Within binary-encounter-Bethe (BEB) theory on Hartree-Fock orbitals with an ωB97M-V threshold, gaseous SiH3(OEt) (name: ethoxysilane) (remark: not checked against measurements) is found to have a k_iz (Maxwellian, T_e = 2 eV) of 1.4e-16 m³/s, a k_iz (Maxwellian, T_e = 3 eV) of 1.4e-15 m³/s, a k_iz (Maxwellian, T_e = 5 eV) of 1.1e-14 m³/s and a k_iz (Maxwellian, T_e = 10 eV) of 6.6e-14 m³/s.
gaseous SiH3(vinyl) (name: vinylsilane) was studied in binary-encounter-Bethe (BEB) theory on Hartree-Fock orbitals with an ωB97M-V threshold (remark: not checked against measurements), where its k_iz (Maxwellian, T_e = 2 eV) equals 1.8e-16 m³/s, its k_iz (Maxwellian, T_e = 3 eV) equals 1.7e-15 m³/s, its k_iz (Maxwellian, T_e = 5 eV) equals 1.2e-14 m³/s and its k_iz (Maxwellian, T_e = 10 eV) equals 6.3e-14 m³/s.
gaseous HfCl(NH2)2 (name: diamidochlorohafnium) was studied in binary-encounter-Bethe (BEB) theory on Hartree-Fock orbitals with an ωB97M-V threshold (remark: not checked against measurements; Hartree-Fock's electronic state may differ from DFT's), where its k_iz (Maxwellian, T_e = 2 eV) equals 9.2e-16 m³/s, its k_iz (Maxwellian, T_e = 3 eV) equals 4.8e-15 m³/s, its k_iz (Maxwellian, T_e = 5 eV) equals 2.3e-14 m³/s and its k_iz (Maxwellian, T_e = 10 eV) equals 1e-13 m³/s.
gaseous AsH(OMe) (name: hydrido(methoxo)arsenic) was studied in binary-encounter-Bethe (BEB) theory on Hartree-Fock orbitals with an ωB97M-V threshold (remark: not checked against measurements), where its k_iz (Maxwellian, T_e = 2 eV) equals 3.5e-16 m³/s, its k_iz (Maxwellian, T_e = 3 eV) equals 2.3e-15 m³/s, its k_iz (Maxwellian, T_e = 5 eV) equals 1.3e-14 m³/s and its k_iz (Maxwellian, T_e = 10 eV) equals 6.1e-14 m³/s.
gaseous FeO (name: iron monoxide) was studied in binary-encounter-Bethe (BEB) theory on Hartree-Fock orbitals with an ωB97M-V threshold (remark: not checked against measurements; its ionization threshold is unsure; Hartree-Fock's electronic state may differ from DFT's), where its k_iz (Maxwellian, T_e = 2 eV) equals 2.4e-16 m³/s, its k_iz (Maxwellian, T_e = 3 eV) equals 1.5e-15 m³/s, its k_iz (Maxwellian, T_e = 5 eV) equals 7.7e-15 m³/s and its k_iz (Maxwellian, T_e = 10 eV) equals 3.4e-14 m³/s.
gaseous SiH2Cl (name: chlorosilyl radical) was studied in binary-encounter-Bethe (BEB) theory on Hartree-Fock orbitals with an ωB97M-V threshold (remark: not checked against measurements), where its k_iz (Maxwellian, T_e = 2 eV) equals 2.6e-16 m³/s, its k_iz (Maxwellian, T_e = 3 eV) equals 1.9e-15 m³/s, its k_iz (Maxwellian, T_e = 5 eV) equals 1.1e-14 m³/s and its k_iz (Maxwellian, T_e = 10 eV) equals 5.6e-14 m³/s.
Within binary-encounter-Bethe (BEB) theory on Hartree-Fock orbitals with an ωB97M-V threshold, gaseous Mo(vinyl)F5 (name: pentafluoro(vinyl)molybdenum) (remark: not checked against measurements; Hartree-Fock's electronic state may differ from DFT's) is found to have a k_iz (Maxwellian, T_e = 2 eV) of 7.2e-17 m³/s, a k_iz (Maxwellian, T_e = 3 eV) of 7.8e-16 m³/s, a k_iz (Maxwellian, T_e = 5 eV) of 7.1e-15 m³/s and a k_iz (Maxwellian, T_e = 10 eV) of 5.2e-14 m³/s.
gaseous SiEtCl2 (name: dichloro(ethyl)silicon) was studied in binary-encounter-Bethe (BEB) theory on Hartree-Fock orbitals with an ωB97M-V threshold (remark: not checked against measurements), where its k_iz (Maxwellian, T_e = 2 eV) equals 3.8e-16 m³/s, its k_iz (Maxwellian, T_e = 3 eV) equals 2.8e-15 m³/s, its k_iz (Maxwellian, T_e = 5 eV) equals 1.9e-14 m³/s and its k_iz (Maxwellian, T_e = 10 eV) equals 9.9e-14 m³/s.
Within binary-encounter-Bethe (BEB) theory on Hartree-Fock orbitals with an ωB97M-V threshold, gaseous CF3CH2CH3 (name: 1,1,1-trifluoropropane) (remark: not checked against measurements) is found to have a k_iz (Maxwellian, T_e = 2 eV) of 4.4e-17 m³/s, a k_iz (Maxwellian, T_e = 3 eV) of 5.9e-16 m³/s, a k_iz (Maxwellian, T_e = 5 eV) of 5.8e-15 m³/s and a k_iz (Maxwellian, T_e = 10 eV) of 4.2e-14 m³/s.
Within binary-encounter-Bethe (BEB) theory on Hartree-Fock orbitals with an ωB97M-V threshold, gaseous Ru(C6H6)(C4H6) (name: (benzene)(butadiene)ruthenium) (remark: not checked against measurements; Hartree-Fock's electronic state may differ from DFT's) is found to have a k_iz (Maxwellian, T_e = 2 eV) of 1.6e-15 m³/s, a k_iz (Maxwellian, T_e = 3 eV) of 9.3e-15 m³/s, a k_iz (Maxwellian, T_e = 5 eV) of 4.7e-14 m³/s and a k_iz (Maxwellian, T_e = 10 eV) of 2.1e-13 m³/s.
Within binary-encounter-Bethe (BEB) theory on Hartree-Fock orbitals with an ωB97M-V threshold, gaseous Te(SMe)2 (name: bis(methanethiolato)tellurium) (remark: not checked against measurements) is found to have a k_iz (Maxwellian, T_e = 2 eV) of 1e-15 m³/s, a k_iz (Maxwellian, T_e = 3 eV) of 6.7e-15 m³/s, a k_iz (Maxwellian, T_e = 5 eV) of 3.5e-14 m³/s and a k_iz (Maxwellian, T_e = 10 eV) of 1.5e-13 m³/s.
Within binary-encounter-Bethe (BEB) theory on Hartree-Fock orbitals with an ωB97M-V threshold, gaseous Pb(OH)4 (name: tetrahydroxolead) (remark: not checked against measurements; too low, as an outer core shell is left out) is found to have a k_iz (Maxwellian, T_e = 2 eV) of 7.3e-17 m³/s, a k_iz (Maxwellian, T_e = 3 eV) of 8.8e-16 m³/s, a k_iz (Maxwellian, T_e = 5 eV) of 7.9e-15 m³/s and a k_iz (Maxwellian, T_e = 10 eV) of 5.2e-14 m³/s.